Calculated properties

An O atom (bonded to 2 In and 1 Ga; 1.50 Å from the defect) at interstitial H (charge +1; as a hydroxyl; nearest metals Ga at 2.4 Å, In at 2.5 Å, Ga at 2.5 Å, In at 2.5 Å and In at 2.6 Å) in amorphous indium-gallium oxide (3:1 In:Ga) was studied in DFT-r2SCAN (remark: not checked against measurements; a learned potential made the glass; the structure isn't a minimum in HSE06; without the cell's charged background, about 0.2 eV higher per unit of positive charge; with the core hole its sign may differ), where its O 1s binding energy shift in the initial-state approximation, relative to the O mean in the pristine film equals 0.11 eV and its initial-state oxygen 1s core-electron binding energy minus that of the same atom without the defect equals 0.35 eV.
An O atom (bonded to 2 In and 2 Zn; 3.08 Å from the defect) at interstitial H (charge -1; as a hydroxyl; nearest metals In at 2.6 Å, In at 2.6 Å, Zn at 2.7 Å, In at 2.7 Å and In at 2.9 Å) in amorphous indium-zinc oxide (1:1 In:Zn) was studied in DFT-r2SCAN (remark: not checked against measurements; a learned potential made the glass; it may ionize in a larger cell; metals trap two of the electrons, and in HSE06 such forms are almost never as stable as charge +1; without the cell's charged background, about 0.2 eV higher per unit of positive charge; with the core hole its sign may differ), where its O 1s binding energy shift in the initial-state approximation, relative to the O mean in the pristine film equals -0.06 eV and its initial-state oxygen 1s core-electron binding energy minus that of the same atom without the defect equals -0.15 eV.